Simulation summary

[r²SCAN+rVV10] Ca3Mn6S2I16 (C2/m, #12), close dopant pair: net spin moment of the cell = 28 μB, largest spin moment on one atom = 4.626 μB, interaction energy of the pair (negative for attraction) = -0.692 eV
[PET-MAD-S 1.6 (machine-learned potential)] TaNb2Ge2 (P4/mbm, #127): bulk modulus = 165 GPa
[r²SCAN] NiAgCu3(11-20) (R3m, #160), 6.5 Å thick film: net magnetic moment = 0.14 μB/atom
[PET-OMat-S (machine-learned potential)] Ti2WB2 (P4/mbm, #127): volume = 11.6 Å³/atom
[PBEsol] Rh3Ni (Pm-3m), (111) surface, 8.6 Å film: density of states within about 0.2 eV of the Fermi level = 1.554 states/eV per atom, spin polarisation near the Fermi level = -9.66 %, largest spin moment on one atom = 0.903 μB
[PBEsol] ScCuOS(100) (P4/nmm, #129), 14.4 Å thick film (remark: doubtful: the cells may differ in a second way, such as a distortion that only some of them made, so their differences needn't come from the stated change): surface energy = 0.86 J/m2
[rev-vdW-DF2] L12 FePd3 (Pm-3m, #221), palladium-site tantalum (Ta_Pd), 1 of 24 replaced: largest spin moment on one atom = 3.165 μB
[PBEsol] Ruddlesden-Popper Sr2TiO4 (I4/mmm), Gd substituting for Sr, 1 in 10 (remark: doubtful): net spin moment of the cell = 6.875 μB, largest spin moment on one atom = 6.841 μB
[LDA] InBiTe2 (R3m): computed gap between filled and empty levels = 0.000 eV
[r²SCAN+SOC] La3Pt2CuIn3(10-10) (P-62m, #189), 13.3 Å thick film: work function = 2.77 eV
[HSE06] CoRhAs2P2 (Pc, #7): onset of strong absorption (10 per μm) = 1.536 eV, reflectance at 589 nm = 44.20 %, refractive index at 589 nm = 4.718, refractive index at 193 nm = 1.847, extinction coefficient at 193 nm = 2.572
[PBEsol] Mn2CoPtNi2Al2 (P-4m2, #115), neutral manganese on the cobalt site (Mn_Co), 32-atom supercell (remark: doubtful): mean outward shift of the defect site's first shell of neighbours = 0.006 Å, largest shift of a host atom = 0.070 Å
[optB86b-vdW] LaZnSi(110) (I41md, #109), 7.5 Å thick film: density of states within about 0.2 eV of the Fermi level = 0.641 states/eV per atom
[PET-OMAD-S (machine-learned potential)] ZrTi5C6 (P-3m1, #164), carbon-site boron (B_C) (site 1 of 3), 1 of 24 replaced: substitution energy = 1.38 eV
[PBEsol] Ti4Co (I4/m, #87), cobalt-site iridium (Ir_Co), 1 of 5 replaced: density of states within about 0.4 eV of the Fermi level = 1.292 states/eV per atom
[MACE-MPA-0 (machine-learned potential)] Ti3Ru2 (P4/mmm), (110) surface, 6.5 Å film: surface energy = 2.24 J/m2
[HSEsol] Sc2Rh6B (Fm-3m), (111) surface, 9.1 Å film: computed band gap = 0.00 eV
[LDA] TaSn3Te5SSe2 (Pm, #6): computed band gap = 0.00 eV
[r²SCAN] Mo2Ir3B5 (Imm2), neutral B vacancy (site 1 of 3), 50-atom cell, from the pure elements: formation energy = 1.54 eV
[HSE06] UO2F2, fluorine-site hydrogen (H_F) in a sheet, 1 of 14 replaced: electron affinity = 5.35 eV
[MS-B86bl] Pd2Si (Fm-3m): density of states within about 0.4 eV of the Fermi level = 0.469 states/eV per atom
[HSE06] Rb3K2CuP2 (R-3m, #166): lattice constant a = 5.763 Å, lattice constant c = 26.16 Å, density = 3.046 g/cm³, mean distance to the nearest neighbour = 2.990 Å, mean distance from P to its nearest neighbour = 2.250 Å
[r²SCAN] LiPtIn2 (Fm-3m, #225), neutral missing indium atom (v_In), 32-atom supercell: density of states within about 0.4 eV of the Fermi level = 0.274 states/eV per atom
[PBEsol] Ag2Cu (P-3m1, #164), silver-site lithium (Li_Ag) (site 1 of 3), 1 of 24 replaced: substitution energy = -0.60 eV
[r²SCAN+D3(BJ)] BiSbSeTe2 (Cm): lattice constant a = 7.377 Å, lattice constant b = 4.256 Å, lattice constant c = 20.36 Å
[r²SCAN+SOC] Mg3Ag3Sn (P63/m, #176): density of states within about 0.4 eV of the Fermi level = 0.261 states/eV per atom
[r²SCAN+SOC] ordered Ta0.5Nb0.5W(110) (Fm-3m, #225), 6.8 Å thick film: work function = 4.81 eV
[HSE06] TiAl3-type TaPd3, tantalum-site cadmium (Cd_Ta), 1 of 9 replaced: density of states within about 0.4 eV of the Fermi level = 0.309 states/eV per atom
[LDA] TiMo3Si2C6 (P3m1, #156), carbon-site nitrogen (N_C) (site 5 of 6), 1 of 24 replaced (remark: doubtful: it includes the strain energy of another functional's geometry): substitution energy = -2.15 eV
[r²SCAN0] SrFe2O6 (P-31m, #162): computed band gap = 3.15 eV
[LDA] Sr2Sn3O8 (C2/m): computed smallest direct gap = 2.681 eV
[optPBE-vdW] FeCuO (P4/nmm, #129) (remark: not the ground state): density of states within about 0.2 eV of the Fermi level = 0.667 states/eV per atom, spin polarisation near the Fermi level = -32.82 %, largest spin moment on one atom = 2.840 μB